Simulation summary

r2SCAN+rVV10 run on clean (111) surface of copper, reaction [CH3S]* + Ru(EtCp)2 → EtCp* + [CH3S]Ru(EtCp)* (Ru(EtCp)2 = bis(ethylcyclopentadienyl)ruthenium) at a full inhibitor layer of methanethiol (bound by MeSH → CH3S* + ½ H2; 6.1 per nm²), cell footprint 1.48 nm² (remark: not checked against measurements; a product has no bond to the surface, and might desorb) finished: ΔE_rxn (separated reactants → adsorbed products) = 1.11 eV
RPBE//rev-vdW-DF2 run on surface reaction SiCl3CH3_ads → SiCl2CH3_ads + Cl_ads on single-crystal Mo(110) (remark: not checked against measurements) finished: energy change of the surface reaction, each species adsorbed on its own = -2.17 eV
optB88-vdW//rev-vdW-DF2 run on the reaction Ru(Me-amd)* + O* → Ru(CH3NC(CH3)NCH2)* + OH* on Ru(0001), Me-amd: N,N'-dimethylacetamidinate (remark: this method puts whole depositions too far uphill) finished: energy change of the surface reaction, each species adsorbed on its own = 0.41 eV
r2SCAN+rVV10//rev-vdW-DF2 run on surface reaction Rh(CH2CHCH2)3* + H* ⟶ Rh(CH2CHCH2)2* + CH3CHCH2* on the Rh(111) slab (remark: this method puts whole depositions too far uphill; the slab's lower magnetic state isn't used) finished: energy change of the surface reaction, each species adsorbed on its own = -2.34 eV
rev-vdW-DF2//r2SCAN+rVV10 run on α-cristobalite SiO2(101) surface with a single-silanol density of 4.9 nm⁻², reaction O-Mg(C5H5)* + NH3 → O-Mg(NH2)* + CpH (co-reactant's ligand exchange; following O-H* + MgCp2 → O-Mg(C5H5)* + CpH; the grafted Mg is bonded to one O and one OH of the surface), cell cross-section 1.63 nm² parallel to the surface (remark: not checked against measurements; other bonds change too) finished: reaction energy with both reactants and products at infinite separation = -0.70 eV, reaction energy ΔE, separated reactants → adsorbed products (before desorption) = -1.18 eV, desorption energy of the gaseous product = 0.48 eV
RPBE//rev-vdW-DF2 run on surface reaction HCN_ads → CN_ads + H_ads on single-crystal Ir(111) (remark: not checked against measurements) finished: energy change of the surface reaction, each species adsorbed on its own = 0.02 eV
HSE06-D3(BJ)//r2SCAN+rVV10 run on Si(100)-(2×1):H with one H per dimer atom, reaction Hacac → C5H8O2* (in which the surface's Si-Si bond parts; Hacac = acetylacetone (enol)), cell footprint 1.18 nm² (remark: not checked against measurements) finished: ΔE_rxn (separated reactants → adsorbed products) = -0.76 eV